DFT results

organosilicate glass (SiCOH) with two methyl groups to three Si (modelled as Si27C18O45H54), reaction Si-O + HBr → Si-Br + H-O of one molecule with one Si-O bond, at one 1.62 Å bond picked as typical, with the attacked Si bonded to 4 O, and the leaving O to 2 Si at an angle of 139° to the bond, in the product | r2SCAN+rVV10 (remark: the glass is a bond-switching model) | distance from the attacked Si to the leaving O: 3.28 Å | distance from the attacked Si to the molecule's Br: 2.24 Å | distance from the molecule's Br to the transferred H: 2.44 Å | distance from the leaving O to the transferred H: 0.97 Å
amorphous SiO2 with one OH group to six Si (modelled as Si36O75H6), reaction Si-OH + HCl → Si-Cl + H2O of one molecule with one Si-OH bond, at one 1.62 Å bond picked for a low transition state, with the attacked Si bonded to 4 O, and the leaving O to 1 H and 1 Si at an angle of 118° to the bond, at the transition state | r2SCAN+rVV10 (remark: the glass is a bond-switching model; a higher saddle may lie on the way) | distance from the attacked Si to the leaving O: 1.76 Å | distance from the attacked Si to the molecule's Cl: 2.59 Å | distance from the molecule's Cl to the transferred H: 1.94 Å | distance from the leaving O to the transferred H: 1.00 Å
amorphous organosilicate dielectric (SiCOH) with a CH2 bridge fraction of 0.25 (model composition Si32C16O48H32), reaction Si-O + H2 → Si-H + H-O of one molecule with one Si-O bond, at one 1.63 Å bond picked for a low transition state, with the attacked Si bonded to 3 O and 1 C, and the leaving O to 2 Si at an angle of 127° to the bond, in the product | r2SCAN+rVV10 (remark: the glass is a bond-switching model) | distance from the attacked Si to the leaving O: 2.93 Å | distance from the attacked Si to the molecule's attacking H: 1.47 Å | distance from the molecule's attacking H to the transferred H: 2.11 Å | distance from the leaving O to the transferred H: 0.97 Å
a-Si2N2O, reaction Si-O + H2O → Si-OH + H-O of one molecule with one Si-O bond, at one 1.63 Å bond picked for a low transition state, with the attacked Si bonded to 3 O and 1 N, and the leaving O to 2 Si at an angle of 122° to the bond, in the product | r2SCAN+rVV10 (remark: a learned potential made the glass; the attacked bond doesn't fully break) | distance from the attacked Si to the leaving O: 1.93 Å | distance from the attacked Si to the molecule's O: 1.67 Å | distance from the molecule's O to the transferred H: 2.12 Å | distance from the leaving O to the transferred H: 0.99 Å
a-SiO2, reaction Si-O + HCl → Si-Cl + H-O of one molecule with one Si-O bond, at one 1.62 Å bond picked as typical, with the attacked Si bonded to 4 O, and the leaving O to 2 Si at an angle of 140° to the bond, in the product | r2SCAN+rVV10 (remark: a learned potential made the glass; the attacked bond doesn't fully break) | distance from the attacked Si to the leaving O: 1.89 Å | distance from the attacked Si to the molecule's Cl: 2.20 Å | distance from the molecule's Cl to the transferred H: 3.63 Å | distance from the leaving O to the transferred H: 0.98 Å
phosphorus-doped oxide (PSG) with 1 P per 8 Si (Si32P4O74 cell), reaction Si-O + HCl → Si-Cl + H-O of one molecule with one Si-O bond, at one 1.63 Å bond picked for a low transition state, with the attacked Si bonded to 4 O, and the leaving O to 2 Si at an angle of 127° to the bond, at the transition state | r2SCAN+rVV10 (remark: the glass is a bond-switching model) | distance from the attacked Si to the leaving O: 1.77 Å | distance from the attacked Si to the molecule's Cl: 2.62 Å | distance from the molecule's Cl to the transferred H: 1.71 Å | distance from the leaving O to the transferred H: 1.07 Å
carbon-doped oxide (SiCOH) with one CH3 per Si (amorphous Si22C22O33H66 model), reaction Si-O + HBr → Si-Br + H-O of one molecule with one Si-O bond, at one 1.63 Å bond picked as typical, with the attacked Si bonded to 3 O and 1 C, and the leaving O to 2 Si at an angle of 148° to the bond, in the product | r2SCAN+rVV10 (remark: the glass is a bond-switching model) | distance from the attacked Si to the leaving O: 3.24 Å | distance from the attacked Si to the molecule's Br: 2.22 Å | distance from the molecule's Br to the transferred H: 3.14 Å | distance from the leaving O to the transferred H: 0.97 Å
SiOCN glass (H atomic fraction 11%, model stoichiometry Si40O40N18C10H14), reaction Si-O + H2 → Si-H + H-O of one molecule with one Si-O bond, at one 1.63 Å bond picked as typical, with the attacked Si bonded to 3 O and 1 C, and the leaving O to 2 Si at an angle of 160° to the bond, with the molecule beside it, before it reacts | r2SCAN+rVV10 (remark: the glass is a bond-switching model) | distance from the attacked Si to the leaving O: 1.63 Å | distance from the attacked Si to the molecule's attacking H: 2.97 Å | distance from the molecule's attacking H to the transferred H: 0.74 Å | distance from the leaving O to the transferred H: 2.63 Å
non-crystalline silicon oxycarbide containing 9 atom % C but no H (simulation cell Si42C10O64), reaction Si-O + HF → Si-F + H-O of one molecule with one Si-O bond, at one 1.6 Å bond picked as typical, with the attacked Si bonded to 3 O and 1 C, and the leaving O to 2 Si at an angle of 131° to the bond, with the molecule beside it, before it reacts | r2SCAN+rVV10 (remark: the glass is a bond-switching model) | distance from the attacked Si to the leaving O: 1.62 Å | distance from the attacked Si to the molecule's F: 3.59 Å | distance from the molecule's F to the transferred H: 0.95 Å | distance from the leaving O to the transferred H: 1.73 Å
a-Al2SiO5, reaction Si-O + HF → Si-F + H-O of one molecule with one Si-O bond, at one 1.64 Å bond picked as typical, with the attacked Si bonded to 4 O, and the leaving O to 1 Si and 1 Al at an angle of 129° to the bond, in the product | r2SCAN+rVV10 (remark: a learned potential made the glass; the molecule splits at another bond first) | distance from the attacked Si to the leaving O: 2.53 Å | distance from the attacked Si to the molecule's F: 1.63 Å | distance from the molecule's F to the transferred H: 1.87 Å | distance from the leaving O to the transferred H: 0.97 Å
borophosphosilicate glass (BPSG) with 3 B and 2 P atoms per 14 Si atoms (Si28B6P4O75 cell), reaction Si-O + HF → Si-F + H-O of one molecule with one Si-O bond, at one 1.62 Å bond picked as typical, with the attacked Si bonded to 4 O, and the leaving O to 2 Si at an angle of 143° to the bond, in the product | r2SCAN+rVV10 (remark: the glass is a bond-switching model) | distance from the attacked Si to the leaving O: 3.51 Å | distance from the attacked Si to the molecule's F: 1.59 Å | distance from the molecule's F to the transferred H: 2.41 Å | distance from the leaving O to the transferred H: 0.96 Å
7 at.% F-doped silica glass (SiOF) modeled as Si36F8O68, reaction Si-O + HF → Si-F + H-O of one molecule with one Si-O bond, at one 1.63 Å bond picked for a low product, with the attacked Si bonded to 4 O, and the leaving O to 2 Si at an angle of 123° to the bond, in the product | r2SCAN+rVV10 (remark: the glass is a bond-switching model) | distance from the attacked Si to the leaving O: 3.27 Å | distance from the attacked Si to the molecule's F: 1.58 Å | distance from the molecule's F to the transferred H: 3.14 Å | distance from the leaving O to the transferred H: 0.97 Å